Simulation summary

r2SCAN+rVV10 predicts that Cd5Te4S in R3m has a Cd phonon band center of 96 cm-1, a Te phonon band center of 109 cm-1 and a S phonon band center of 209 cm-1.

DFT (r2SCAN) gives gallium orthoniobate (GaNbO₄) in Pnc2, no. 30 a maximum TSM electromechanical coupling k² of 14.7 %, a maximum effective transverse piezoelectric coefficient e_31,f of 2.02 C m⁻² and a largest piezoelectric energy harvesting (PEH) figure of merit of 17.1 GPa.

Experiment gives K (Im-3m) a resistivity of 6.8 μΩ cm (293 K). DFT (r2SCAN) predicts that K in Im-3m has an intrinsic resistivity at 300 K of 3.4 μΩ·cm.

r2SCAN+U predicts that olivine-type CaMnO₄Si has a √⟨u²⟩ per Cartesian component for Ca at 298 K of 0.078 Å, a √⟨u²⟩ per Cartesian component for Mn at 298 K of 0.087 Å, a √⟨u²⟩ per Cartesian component for Si at 298 K of 0.068 Å and a √⟨u²⟩ per Cartesian component for O at 298 K of 0.084 Å.

DFT (r2SCAN) predicts that Al5P3Se3 in Pmm2 has an explicit (electron-phonon) part of the temperature derivative of the energy gap at 300 K of -0.51 meV/K, an electron-phonon zero-point renormalization of the band gap (fixed lattice) of -121 meV and an electron-phonon renormalization of the band gap at 300 K (fixed lattice) of -224 meV.

HSE06 + spin-orbit coupling predicts that InTeSe3 in P21/m has an undoped σ/τ along the least conducting axis at 300 K of 1.0 ×10¹⁸ per Ω m s, an undoped σ/τ along the least conducting axis at 600 K of 2.3 ×10¹⁸ per Ω m s and an undoped σ/τ along the least conducting axis at 900 K of 4.2 ×10¹⁸ per Ω m s.

DFT (r2SCAN) predicts that double perovskite Ca₃O₆Os has a net magnetic moment μ of 0.00 μB per atom.

DFT (r2SCAN) predicts that La₄O₄S₃ in Amm2, no. 38 has a frequency of the strongest IR mode of 289 cm-1, an intensity of the strongest IR band of 2222 km/mol, an infrared intensity sum of 8486 km/mol and a highest polar LO phonon frequency of 522 cm-1.